DyAg(C2O4)(SO4)·H2O in C2/m, no. 12
functional: DFT-HSE06
electronic part of the relative permittivity (εel): 2.72
n: 1.65
optical anisotropy Δn: 0.091
below-bandgap Fresnel reflectance: 0.060
electronic contribution to the polarizability: 16.3 Å³ per formula unit

BaMn2O3 in Immm, no. 71
functional: r2SCAN+U
vibrational Helmholtz free energy at 50 K: 46 meV/atom
vibrational Helmholtz free energy at 100 K: 44 meV/atom
vibrational Helmholtz free energy at 200 K: 31 meV/atom
vibrational Helmholtz free energy at 298 K: 8 meV/atom
vibrational Helmholtz free energy at 600 K: -101 meV/atom
vibrational Helmholtz free energy at 1000 K: -304 meV/atom

Ba2YAuO6 in Fm-3m, no. 225, absolute temperature 300 K
functional: DFT-r2SCAN
cubic anharmonicity of the forces at classical thermal amplitudes as a percentage of the harmonic term: 14
percentage contribution of four-phonon processes to the scattering of heat-carrying phonons: 24
coherence contribution to lattice thermal conductivity in percent: 5

Gd2O3 in R-3c, no. 167
functional: r2SCAN and HSE06
highest infrared-active longitudinal optical mode frequency: 595 cm^-1

LaNiO2 in P4/mmm, at 600 K
functional: r2SCAN+U
phonon frequency at 50% of cumulative κ_lat (grain size 100 nm): 112 cm^-1
phonon frequency at 90% of cumulative κ_lat (grain size 100 nm): 431 cm^-1

La4O4Se3 in Amm2, no. 38, hole carriers
functional: r2SCAN + SOC
Seebeck coefficient (1e+18 cm⁻³ doping, 600 K): 723 uV/K
Seebeck coefficient (1e+19 cm⁻³ doping, 600 K): 524 uV/K
Seebeck coefficient (1e+20 cm⁻³ doping, 600 K): 326 uV/K
Seebeck coefficient (1e+21 cm⁻³ doping, 600 K): 123 uV/K

Ca2LaSbO6 in Pc, no. 7
functional: DFT-r2SCAN
volume: 13.7 Å3/atom

Cd4OS3 in Pmn2_1, no. 31, hole carriers
functional: r2SCAN + SOC
remark: The undoped crystal's own electrons and holes change the coefficient by 10 μV/K or more up to 10¹⁸ per cm³ at 900 K, and the second set's often at heavier doping and lower temperature too. Those values hang on the gap, and on giving electrons and holes the same relaxation time. r2SCAN usually makes a gap too narrow. HSE06 gives these bands a gap of 1.77 eV
Seebeck coefficient (1e+18 cm⁻³ doping, 600 K): 689 uV/K
Seebeck coefficient (1e+19 cm⁻³ doping, 600 K): 491 uV/K
Seebeck coefficient (1e+20 cm⁻³ doping, 600 K): 301 uV/K
Seebeck coefficient (1e+21 cm⁻³ doping, 600 K): 137 uV/K

WMo3Te4Se4 in P3m1, no. 156
functional: r2SCAN+rVV10 and r2SCAN
remark: signs depend on the cell's orientation
piezoelectric strain constant d15: -0.1 pC/N
piezoelectric strain constant d22: 0.3 pC/N
piezoelectric strain constant d31: 0.0 pC/N
piezoelectric strain constant d33: -0.2 pC/N

Cu3VTe2S2 in Cmm2, no. 35, absolute temperature 600 K
functional: DFT-r2SCAN
phonon frequency at 50% of cumulative κ_lat (grain size 100 nm): 45 cm^-1
phonon frequency at 90% of cumulative κ_lat (grain size 100 nm): 73 cm^-1

Ag2B2SeS3 in C2, no. 5, absolute temperature 600 K
functional: DFT-r2SCAN
phonon frequency at 50% of cumulative κ_lat (grain size 100 nm): 66 cm^-1
phonon frequency at 90% of cumulative κ_lat (grain size 100 nm): 384 cm^-1

Bi2SnSe4 in R-3m
functional: r2SCAN + SOC
remark: The undoped crystal's own electrons and holes change the coefficient by 10 μV/K or more up to 10¹⁹ per cm³ at 300 K, up to 10²⁰ at 600 K and up to 10²⁰ at 900 K, and the second set's often at heavier doping and lower temperature too. Those values hang on the gap, and on giving electrons and holes the same relaxation time. r2SCAN usually makes a gap too narrow. HSE06 gives these bands a gap of 0.20 eV
carrier concentration n = p in the undoped material at 300 K: 9.2e+17 cm^-3
carrier concentration n = p in the undoped material at 600 K: 1.1e+19 cm^-3
carrier concentration n = p in the undoped material at 900 K: 3.8e+19 cm^-3

BZT (Ba3ZnTa2O9)
functional: DFT-r2SCAN
nearest-neighbour bond length d(Ta–O): 1.93 Å
nearest-neighbour bond length d(Zn–O): 2.14 Å
nearest-neighbour bond length d(Ba–O): 2.88 Å

Nb2InC MAX phase
functional: DFT-r2SCAN
electron-phonon resistivity at 300 K: 24.0 μΩ·cm

In2AlN3 in Cmc21
functional: DFT-r2SCAN
high-frequency edge of the phonon DOS: 753 cm^-1
frequency of the highest longitudinal optical (LO) mode at the Γ point: 753 cm^-1
mean phonon frequency: 397 cm^-1
first-moment Debye temperature: 762 K
largest phonon band gap: 60 cm^-1
zero-point energy: 73.9 meV/atom

fluoborite (Mg3(BO3)F3), conduction-band electrons
functional: HSE06 + SOC
Seebeck coefficient (1e+18 cm⁻³ doping, 300 K): -407 uV/K
Seebeck coefficient (1e+19 cm⁻³ doping, 300 K): -216 uV/K
Seebeck coefficient (1e+20 cm⁻³ doping, 300 K): -70 uV/K

AgInGeS4 in I-4, no. 82, absolute temperature 600 K
functional: r2SCAN+rVV10
cubic anharmonicity of the forces at classical thermal amplitudes as a percentage of the harmonic term: 27
percentage contribution of four-phonon processes to the scattering of heat-carrying phonons: 34
coherence contribution to lattice thermal conductivity in percent: 15

NiGaV3Se8 in R3m, at 300 K
functional: DFT-r2SCAN
median mean free path (MFP) of heat-conducting phonons: 49 nm
median vg of heat-carrying phonons: 2.3 km s⁻¹
median τph (heat carriers): 18 ps

BaAlF5 in P2_12_12_1, no. 19, conduction-band electrons
functional: r2SCAN + SOC
Seebeck coefficient (1e+18 cm⁻³ doping, 900 K): -547 uV/K
Seebeck coefficient (1e+19 cm⁻³ doping, 900 K): -350 uV/K
Seebeck coefficient (1e+20 cm⁻³ doping, 900 K): -166 uV/K

LiMnO(PO4) in P-1, no. 2
functional: r2SCAN+U
remark: without LO-TO splitting
ω_max(Γ): 1098 cm^-1

Sr2Cu(OH)6 in P2_1/c, no. 14
functional: DFT-r2SCAN
average frequency weighted by the Sr partial VDOS: 131 cm^-1
average frequency weighted by the Cu partial VDOS: 204 cm^-1
average frequency weighted by the O partial VDOS: 364 cm^-1
average frequency weighted by the H partial VDOS: 1682 cm^-1

Y2Cu2In in P4/mbm, no. 127
functional: DFT-r2SCAN
plasma frequency: 4.0 eV
square root of the mean-square Fermi velocity: 0.39 ×10⁶ m/s
sum of the spin-up and spin-down DOS at the Fermi energy: 0.85 per eV per atom
electron–phonon coupling constant λ: 0.55
transport electron-phonon coupling constant: 0.60
λtr-weighted median phonon energy: 12 meV

MgVP4O12 in C2/c
functional: r2SCAN+U and HSE06
highest infrared-active longitudinal optical mode frequency: 1379 cm^-1

Cs2TlNbS4 in C2/m, no. 12
functional: r2SCAN+rVV10
ΔHf: -1.27 eV atom⁻¹